We ran r²SCAN+rVV10 on InSbSe3 [#62] and found that its vib. free energy (50 K) is 22 meV/atom, its vib. free energy (100 K) is 15 meV/atom, its vib. free energy (200 K) is -12 meV/atom, its vib. free energy (298 K) is -50 meV/atom, its vib. free energy (600 K) is -211 meV/atom and its vib. free energy (1000 K) is -484 meV/atom.
When hexagonal Al4SiC4 is calculated with r2SCAN, the vib. free energy (50 K) is 93 meV/atom, the vib. free energy (100 K) is 93 meV/atom, the vib. free energy (200 K) is 89 meV/atom, the vib. free energy (298 K) is 80 meV/atom, the vib. free energy (600 K) is 21 meV/atom and the vib. free energy (1000 K) is -108 meV/atom.
We ran r²SCAN+U on monoclinic FePO4 [P21/c] and found that its vib. free energy (50 K) is 91 meV/atom, its vib. free energy (100 K) is 89 meV/atom, its vib. free energy (200 K) is 81 meV/atom, its vib. free energy (298 K) is 67 meV/atom, its vib. free energy (600 K) is -7 meV/atom and its vib. free energy (1000 K) is -157 meV/atom.
We ran r2SCAN on KSmHP3O10 [#2] and found that its vib. free energy (50 K) is 103 meV/atom, its vib. free energy (100 K) is 102 meV/atom, its vib. free energy (200 K) is 93 meV/atom, its vib. free energy (298 K) is 78 meV/atom, its vib. free energy (600 K) is 2 meV/atom and its vib. free energy (1000 K) is -148 meV/atom.
When hexagonal Mn5Si3 [#193] is calculated with r2SCAN, the vib. free energy (50 K) is 47 meV/atom, the vib. free energy (100 K) is 45 meV/atom, the vib. free energy (200 K) is 34 meV/atom, the vib. free energy (298 K) is 14 meV/atom, the vib. free energy (600 K) is -89 meV/atom and the vib. free energy (1000 K) is -283 meV/atom.
When Sr3BN3 [#123] is calculated with r2SCAN, the vib. free energy (50 K) is 64 meV/atom, the vib. free energy (100 K) is 62 meV/atom, the vib. free energy (200 K) is 48 meV/atom, the vib. free energy (298 K) is 26 meV/atom, the vib. free energy (600 K) is -79 meV/atom and the vib. free energy (1000 K) is -272 meV/atom.
We ran r2SCAN on wolframite-type gallium niobate and found that its vib. free energy (50 K) is 72 meV/atom, its vib. free energy (100 K) is 71 meV/atom, its vib. free energy (200 K) is 64 meV/atom, its vib. free energy (298 K) is 50 meV/atom, its vib. free energy (600 K) is -28 meV/atom and its vib. free energy (1000 K) is -185 meV/atom.
We ran r²SCAN+rVV10 on 1T-Gd2CCl2 [#164] and found that its vib. free energy (50 K) is 36 meV/atom, its vib. free energy (100 K) is 33 meV/atom, its vib. free energy (200 K) is 15 meV/atom, its vib. free energy (298 K) is -13 meV/atom, its vib. free energy (600 K) is -140 meV/atom and its vib. free energy (1000 K) is -367 meV/atom.
When K2NiF4-type potassium tetrafluorozincate is calculated with r2SCAN, the vib. free energy (50 K) is 37 meV/atom, the vib. free energy (100 K) is 34 meV/atom, the vib. free energy (200 K) is 18 meV/atom, the vib. free energy (298 K) is -9 meV/atom, the vib. free energy (600 K) is -132 meV/atom and the vib. free energy (1000 K) is -354 meV/atom.
We ran r2SCAN on Sn3O4 (tritin tetroxide) [#135] and found that its vib. free energy (50 K) is 55 meV/atom, its vib. free energy (100 K) is 52 meV/atom, its vib. free energy (200 K) is 39 meV/atom, its vib. free energy (298 K) is 18 meV/atom, its vib. free energy (600 K) is -85 meV/atom and its vib. free energy (1000 K) is -279 meV/atom.
When CuGaGeTe4 [#82] is calculated with r²SCAN+rVV10, the vib. free energy (50 K) is 23 meV/atom, the vib. free energy (100 K) is 16 meV/atom, the vib. free energy (200 K) is -10 meV/atom, the vib. free energy (298 K) is -47 meV/atom, the vib. free energy (600 K) is -206 meV/atom and the vib. free energy (1000 K) is -476 meV/atom.
We ran r²SCAN+U on FeGeF6 [P-1] and found that its vib. free energy (50 K) is 58 meV/atom, its vib. free energy (100 K) is 56 meV/atom, its vib. free energy (200 K) is 45 meV/atom, its vib. free energy (298 K) is 26 meV/atom, its vib. free energy (600 K) is -71 meV/atom and its vib. free energy (1000 K) is -255 meV/atom.
When beta-PbO [Pbcm] is calculated with r²SCAN+rVV10, the vib. free energy (50 K) is 39 meV/atom, the vib. free energy (100 K) is 34 meV/atom, the vib. free energy (200 K) is 13 meV/atom, the vib. free energy (298 K) is -17 meV/atom, the vib. free energy (600 K) is -150 meV/atom and the vib. free energy (1000 K) is -385 meV/atom.
We ran r2SCAN on LaRuGe [#129] and found that its vib. free energy (50 K) is 26 meV/atom, its vib. free energy (100 K) is 21 meV/atom, its vib. free energy (200 K) is -1 meV/atom, its vib. free energy (298 K) is -34 meV/atom, its vib. free energy (600 K) is -179 meV/atom and its vib. free energy (1000 K) is -432 meV/atom.
We ran r2SCAN on Sm3MnAlS7 [#173] and found that its vib. free energy (50 K) is 38 meV/atom, its vib. free energy (100 K) is 34 meV/atom, its vib. free energy (200 K) is 18 meV/atom, its vib. free energy (298 K) is -9 meV/atom, its vib. free energy (600 K) is -132 meV/atom and its vib. free energy (1000 K) is -354 meV/atom.
We ran r²SCAN+U on MgV2O5 [#63] and found that its vib. free energy (50 K) is 76 meV/atom, its vib. free energy (100 K) is 75 meV/atom, its vib. free energy (200 K) is 68 meV/atom, its vib. free energy (298 K) is 53 meV/atom, its vib. free energy (600 K) is -24 meV/atom and its vib. free energy (1000 K) is -181 meV/atom.